1. LaGa2 in P6/mmm, at the r2SCAN equilibrium geometry: LAK + Boltzmann transport with a constant mean free path (remark: the same calculation in r2SCAN missed its lab check; the lattice has imaginary phonons at 295 K in one or more functionals; a component's sign depends on the scattering that is assumed) ordinary Hall effect (OHE) coefficient in a weak a-axis magnetic field at 295 K (negative for electrons) 0.761 ×10⁻¹⁰ m³/C, low-field ordinary R_H (295 K, H ∥ c) -0.815 ×10⁻¹⁰ m³/C, low-field ordinary Hall constant at 295 K, averaged over field directions (positive if hole-like) 0.236 ×10⁻¹⁰ m³/C
2. Heusler Cu2ZrAl in Fm-3m, at the r2SCAN equilibrium geometry: LAK + Boltzmann transport with a constant relaxation time (remark: the same calculation in r2SCAN missed its lab check on Hall coefficients for a constant mean free path) ordinary R_H at 295 K (low-field limit, negative if electron-like) -2.17 ×10⁻¹⁰ m³/C
3. ScPdZn in Cmcm, r2SCAN-optimized geometry with lattice parameters a < c < b: r2SCAN + spin-orbit coupling + Boltzmann transport with a constant relaxation time (remark: the same calculation in r2SCAN missed its lab check on Hall coefficients for a constant mean free path; the mean Hall coefficient's sign depends on the scattering that is assumed) ordinary Hall effect (OHE) coefficient in a weak a-axis magnetic field at 295 K (negative for electrons) -0.241 ×10⁻¹⁰ m³/C, ordinary Hall coefficient R_0 at 295 K in a weak field parallel to b (negative for electron-like carriers) -0.479 ×10⁻¹⁰ m³/C, low-field ordinary R_H (295 K, H ∥ c) -0.666 ×10⁻¹⁰ m³/C, low-field ordinary Hall constant at 295 K, averaged over field directions (positive if hole-like) -0.462 ×10⁻¹⁰ m³/C
4. ZrPtGe in Pnma, geometry optimized at the r²SCAN level, axis convention b < a < c: HSE06 + Boltzmann transport with a constant mean free path (remark: the same calculation in r2SCAN missed its lab check; its Fermi surface is small, so slight doping could change this greatly) ordinary Hall effect (OHE) coefficient in a weak a-axis magnetic field at 295 K (negative for electrons) -239 ×10⁻¹⁰ m³/C, ordinary Hall coefficient R_0 at 295 K in a weak field parallel to b (negative for electron-like carriers) 62.9 ×10⁻¹⁰ m³/C, low-field ordinary R_H (295 K, H ∥ c) 133 ×10⁻¹⁰ m³/C, low-field ordinary Hall constant at 295 K, averaged over field directions (positive if hole-like) -14.4 ×10⁻¹⁰ m³/C
5. SrGa2 in P6/mmm, at the r2SCAN equilibrium geometry: HSE06 + Boltzmann transport with a constant relaxation time (remark: the same calculation in r2SCAN missed its lab check on Hall coefficients for a constant mean free path; the mean Hall coefficient's sign depends on the scattering that is assumed; so anisotropic that a polycrystal's value can lie far from the mean) ordinary Hall effect (OHE) coefficient in a weak a-axis magnetic field at 295 K (negative for electrons) -5.01 ×10⁻¹⁰ m³/C, low-field ordinary R_H (295 K, H ∥ c) 16.6 ×10⁻¹⁰ m³/C, low-field ordinary Hall constant at 295 K, averaged over field directions (positive if hole-like) 2.20 ×10⁻¹⁰ m³/C
6. Zr3O in R-3c, at the r2SCAN equilibrium geometry: HSE06 + Boltzmann transport with a constant relaxation time (remark: the same calculation in r2SCAN missed its lab check on Hall coefficients for a constant mean free path; a component's sign depends on the scattering that is assumed; so anisotropic that a polycrystal's value can lie far from the mean) ordinary Hall effect (OHE) coefficient in a weak a-axis magnetic field at 295 K (negative for electrons) -9.36 ×10⁻¹⁰ m³/C, low-field ordinary R_H (295 K, H ∥ c) -15.9 ×10⁻¹⁰ m³/C, low-field ordinary Hall constant at 295 K, averaged over field directions (positive if hole-like) -11.5 ×10⁻¹⁰ m³/C
7. TiIr in P4/mmm, r2SCAN structure: HSE06 + Boltzmann transport with a constant relaxation time (remark: the same calculation in r2SCAN missed its lab check on Hall coefficients for a constant mean free path; the lattice has imaginary phonons at 295 K in one or more functionals; the mean Hall coefficient's sign depends on the scattering that is assumed) ordinary Hall effect (OHE) coefficient in a weak a-axis magnetic field at 295 K (negative for electrons) 0.859 ×10⁻¹⁰ m³/C, low-field ordinary R_H (295 K, H ∥ c) 0.126 ×10⁻¹⁰ m³/C, low-field ordinary Hall constant at 295 K, averaged over field directions (positive if hole-like) 0.615 ×10⁻¹⁰ m³/C
8. CaCdPb in P-62m, at the r2SCAN equilibrium geometry: r2SCAN + spin-orbit coupling + Boltzmann transport with a constant relaxation time (remark: the same calculation in r2SCAN missed its lab check on Hall coefficients for a constant mean free path; a component's sign depends on the scattering that is assumed) ordinary Hall effect (OHE) coefficient in a weak a-axis magnetic field at 295 K (negative for electrons) -9.71 ×10⁻¹⁰ m³/C, low-field ordinary R_H (295 K, H ∥ c) 2.62 ×10⁻¹⁰ m³/C, low-field ordinary Hall constant at 295 K, averaged over field directions (positive if hole-like) -5.60 ×10⁻¹⁰ m³/C
9. Mo2N in I41/amd, at the r2SCAN equilibrium geometry: PBEsol + Boltzmann transport with a constant relaxation time (remark: the same calculation in r2SCAN missed its lab check on Hall coefficients for a constant mean free path; the lattice has imaginary phonons at 295 K in one or more functionals) ordinary Hall effect (OHE) coefficient in a weak a-axis magnetic field at 295 K (negative for electrons) -1.21 ×10⁻¹⁰ m³/C, low-field ordinary R_H (295 K, H ∥ c) -0.977 ×10⁻¹⁰ m³/C, low-field ordinary Hall constant at 295 K, averaged over field directions (positive if hole-like) -1.13 ×10⁻¹⁰ m³/C
10. ZrW2 in Fd-3m, r2SCAN structure: r2SCAN + Boltzmann transport with a constant relaxation time (remark: this method missed its lab check on Hall coefficients for a constant mean free path; the mean Hall coefficient's sign depends on the scattering that is assumed) ordinary R_H at 295 K (low-field limit, negative if electron-like) 0.956 ×10⁻¹⁰ m³/C
11. BaNi2P4 in Immm, r2SCAN structure, axes a < b < c: LAK + Boltzmann transport with a constant mean free path (remark: the same calculation in r2SCAN missed its lab check) ordinary Hall effect (OHE) coefficient in a weak a-axis magnetic field at 295 K (negative for electrons) 3.20 ×10⁻¹⁰ m³/C, ordinary Hall coefficient R_0 at 295 K in a weak field parallel to b (negative for electron-like carriers) 7.19 ×10⁻¹⁰ m³/C, low-field ordinary R_H (295 K, H ∥ c) 3.97 ×10⁻¹⁰ m³/C, low-field ordinary Hall constant at 295 K, averaged over field directions (positive if hole-like) 4.79 ×10⁻¹⁰ m³/C
12. L21 ScNi2Ga, at the r2SCAN equilibrium geometry: LAK + Boltzmann transport with a constant mean free path (remark: the same calculation in r2SCAN missed its lab check) ordinary R_H at 295 K (low-field limit, negative if electron-like) 1.22 ×10⁻¹⁰ m³/C
13. skutterudite-type NiSb3, at the r2SCAN equilibrium geometry: r2SCAN + spin-orbit coupling + Boltzmann transport with a constant relaxation time (remark: the same calculation in r2SCAN missed its lab check on Hall coefficients for a constant mean free path) ordinary R_H at 295 K (low-field limit, negative if electron-like) -4.04 ×10⁻¹⁰ m³/C
14. Hf2CuGe4 in Cmcm, r2SCAN-optimized geometry with lattice parameters c < a < b: r2SCAN + spin-orbit coupling + Boltzmann transport with a constant mean free path (remark: the same calculation in r2SCAN missed its lab check; a component's sign depends on the scattering that is assumed; so anisotropic that a polycrystal's value can lie far from the mean) ordinary Hall effect (OHE) coefficient in a weak a-axis magnetic field at 295 K (negative for electrons) 11.0 ×10⁻¹⁰ m³/C, ordinary Hall coefficient R_0 at 295 K in a weak field parallel to b (negative for electron-like carriers) 2.11 ×10⁻¹⁰ m³/C, low-field ordinary R_H (295 K, H ∥ c) 12.4 ×10⁻¹⁰ m³/C, low-field ordinary Hall constant at 295 K, averaged over field directions (positive if hole-like) 8.49 ×10⁻¹⁰ m³/C
15. Zr5Ir3 in P63/mcm, r2SCAN structure: PBEsol + Boltzmann transport with a constant mean free path (remark: the same calculation in r2SCAN missed its lab check; so anisotropic that a polycrystal's value can lie far from the mean) ordinary Hall effect (OHE) coefficient in a weak a-axis magnetic field at 295 K (negative for electrons) 3.56 ×10⁻¹⁰ m³/C, low-field ordinary R_H (295 K, H ∥ c) -15.1 ×10⁻¹⁰ m³/C, low-field ordinary Hall constant at 295 K, averaged over field directions (positive if hole-like) -2.66 ×10⁻¹⁰ m³/C
16. LaZn2Al2 in I4/mmm, at the r2SCAN equilibrium geometry: r2SCAN + Boltzmann transport with a constant mean free path (remark: this method missed its lab check; a component's sign depends on the scattering that is assumed) ordinary Hall effect (OHE) coefficient in a weak a-axis magnetic field at 295 K (negative for electrons) 7.38 ×10⁻¹⁰ m³/C, low-field ordinary R_H (295 K, H ∥ c) 1.52 ×10⁻¹⁰ m³/C, low-field ordinary Hall constant at 295 K, averaged over field directions (positive if hole-like) 5.42 ×10⁻¹⁰ m³/C
17. Ta2N in P-3m1, r2SCAN structure: PBEsol + Boltzmann transport with a constant relaxation time (remark: the same calculation in r2SCAN missed its lab check on Hall coefficients for a constant mean free path) ordinary Hall effect (OHE) coefficient in a weak a-axis magnetic field at 295 K (negative for electrons) -1.27 ×10⁻¹⁰ m³/C, low-field ordinary R_H (295 K, H ∥ c) -1.12 ×10⁻¹⁰ m³/C, low-field ordinary Hall constant at 295 K, averaged over field directions (positive if hole-like) -1.22 ×10⁻¹⁰ m³/C
18. NaSn2As2 in R-3m, at the r2SCAN equilibrium geometry: HSE06 + Boltzmann transport with a constant mean free path (remark: the same calculation in r2SCAN missed its lab check; without dispersion, so weakly bound layers or chains may lie too far apart; the mean Hall coefficient's sign depends on the scattering that is assumed; so anisotropic that a polycrystal's value can lie far from the mean) ordinary Hall effect (OHE) coefficient in a weak a-axis magnetic field at 295 K (negative for electrons) 7.90 ×10⁻¹⁰ m³/C, low-field ordinary R_H (295 K, H ∥ c) 2.55 ×10⁻¹⁰ m³/C, low-field ordinary Hall constant at 295 K, averaged over field directions (positive if hole-like) 6.12 ×10⁻¹⁰ m³/C
19. La6Ge3I5 in C2/m, r²SCAN geometry, b < c < a setting: LAK + Boltzmann transport with a constant relaxation time (remark: the same calculation in r2SCAN missed its lab check on Hall coefficients for a constant mean free path; without dispersion, so weakly bound layers or chains may lie too far apart; so anisotropic that a polycrystal's value can lie far from the mean) low-field ordinary Hall constant at 295 K, averaged over field directions (positive if hole-like) -24.5 ×10⁻¹⁰ m³/C
20. ScAgGe in P-62m, at the r2SCAN equilibrium geometry: LAK + Boltzmann transport with a constant relaxation time (remark: the same calculation in r2SCAN missed its lab check on Hall coefficients for a constant mean free path; the mean Hall coefficient's sign depends on the scattering that is assumed; so anisotropic that a polycrystal's value can lie far from the mean) ordinary Hall effect (OHE) coefficient in a weak a-axis magnetic field at 295 K (negative for electrons) -16.2 ×10⁻¹⁰ m³/C, low-field ordinary R_H (295 K, H ∥ c) 75.4 ×10⁻¹⁰ m³/C, low-field ordinary Hall constant at 295 K, averaged over field directions (positive if hole-like) 14.4 ×10⁻¹⁰ m³/C
21. La3Ir2 in R-3, at the r2SCAN equilibrium geometry: PBEsol + Boltzmann transport with a constant mean free path (remark: the same calculation in r2SCAN missed its lab check; the structure isn't fully relaxed) ordinary Hall effect (OHE) coefficient in a weak a-axis magnetic field at 295 K (negative for electrons) -3.15 ×10⁻¹⁰ m³/C, low-field ordinary R_H (295 K, H ∥ c) -11.7 ×10⁻¹⁰ m³/C, low-field ordinary Hall constant at 295 K, averaged over field directions (positive if hole-like) -6.01 ×10⁻¹⁰ m³/C
22. Ta2NiS5 in Cmcm, relaxed using the r2SCAN functional, a the shortest axis and c the longest: PBEsol + Boltzmann transport with a constant mean free path (remark: the same calculation in r2SCAN missed its lab check; without dispersion, so weakly bound layers or chains may lie too far apart; it has a gap, or nearly one, in some functional, so may be no metal; the mean Hall coefficient's sign depends on the scattering that is assumed; so anisotropic that a polycrystal's value can lie far from the mean; numerically unsure, as it hardly conducts in one direction) ordinary Hall effect (OHE) coefficient in a weak a-axis magnetic field at 295 K (negative for electrons) 69.5 ×10⁻¹⁰ m³/C, ordinary Hall coefficient R_0 at 295 K in a weak field parallel to b (negative for electron-like carriers) 67.1 ×10⁻¹⁰ m³/C, low-field ordinary R_H (295 K, H ∥ c) -165 ×10⁻¹⁰ m³/C, low-field ordinary Hall constant at 295 K, averaged over field directions (positive if hole-like) -9.51 ×10⁻¹⁰ m³/C
23. LaRhSi in P213, at the r2SCAN equilibrium geometry: r2SCAN + Boltzmann transport with a constant relaxation time (remark: this method missed its lab check on Hall coefficients for a constant mean free path) ordinary R_H at 295 K (low-field limit, negative if electron-like) 10.9 ×10⁻¹⁰ m³/C
24. PdSn in Pnma, axes b < a < c: r2SCAN + Boltzmann transport with electron-phonon scattering (remark: this method missed its lab check on Hall coefficients for a constant mean free path) ordinary Hall effect (OHE) coefficient in a weak a-axis magnetic field at 295 K (negative for electrons) -0.622 ×10⁻¹⁰ m³/C, ordinary Hall coefficient R_0 at 295 K in a weak field parallel to b (negative for electron-like carriers) -4.03 ×10⁻¹⁰ m³/C, low-field ordinary R_H (295 K, H ∥ c) -0.404 ×10⁻¹⁰ m³/C, low-field ordinary Hall constant at 295 K, averaged over field directions (positive if hole-like) -1.68 ×10⁻¹⁰ m³/C, phonon-limited Hall mobility at 295 K from direction-averaged transport coefficients 14 cm² V⁻¹ s⁻¹